[rev-vdW-DF2] ring-C6 adsorbed on Al-terminated Al3Ti(110), ring-C6: a ring of bare carbon atoms (remark: the surface itself rearranges): work function change upon adsorption at one adsorbate per 1.4 nm² = -0.14 eV, ω_max of the adsorbate (harmonic) = 1258 cm⁻¹
[r2SCAN+rVV10] TMA precursor adsorbed on bare Al(111), molecular adsorption, coverage 0.91 nm⁻²: work function change upon adsorption = 0.08 eV